[r²SCAN+rVV10] (111) face of silicon with one hydrogen atom chemisorbed on every outermost atom, reaction Si-H* + SiH2(NEt2)2 → Si-SiH2(NEt2)* + HNEt2 (ligand exchange on a hydrogen-ended surface), lateral cell size 1.15 nm² (remark: not checked against measurements): adsorption energy before reaction (negative if bound) = -0.55 eV, reaction energy (from the separated reactants to the separated products) = 0.22 eV, reaction energy (from the separated reactants to the separated products, at the best site found) = 0.15 eV, reaction energy (from the separated reactants to the adsorbed products, before desorption) = -0.16 eV, desorption energy of the gaseous product = 0.37 eV